Formula & Symmetry & System & Theory & Typical dNN(Ti–Ti) [Å] & Typical separation of Ti from its nearest Al neighbour [Å] & Typical separation of Ti from its nearest Ni neighbour [Å] & Typical dNN(Al–Al) [Å] & Typical separation of Al from its nearest Ni neighbour [Å] & Typical dNN(Ni–Ni) [Å] \\
\hline
Al1 Ni1 & Pm-3m & Ti randomly substituted for Al, Al-site fraction 24%, overall site fraction 11.8/100 & DFT-PBEsol & 2.97 & 2.86 & 2.48 & 2.86 & 2.49 & 2.85 \\